Calculated properties

Within r2SCAN molecular dynamics, the recoil ejection of F from the surface of hydroxylated monoclinic HfO2(001), with 7.6 bridging OH per nm², then modified (OH replaced by F: 0.9 per nm²) (individual trajectory of fluorine recoiling perpendicularly outward from 0.60 Å below the slab's highest atom, initial kinetic energy 9.518 eV, 2 F–Hf bonds to the surface, 0 K, 1.06 nm² cell) (remark: the fragment may still share charge with the slab where its flight was stopped) is found to have a force pulling the F back (at 48.25 fs) of 0.63 eV/Å and a force pulling the F back (at 57.25 fs) of 0.32 eV/Å.